Calculated properties

compound & space group & system & functional & remark & most negative thermodynamically stable charge state [e] \\
\hline
monoclinic hafnium oxide & P2$_{1}$/c & nitrogen–carbon complex (N$_{\mathrm{O}}$–C$_{\mathrm{O}}$) & HSE06 & a level of C_O–N_O may be missing; shallow levels aren't counted & -3 \\
alpha-quartz silica & - & gallium–gallium complex (Ga$_{\mathrm{Si}}$–Ga$_{\mathrm{Si}}$) & HSE06 & shallow levels aren't counted & -2 \\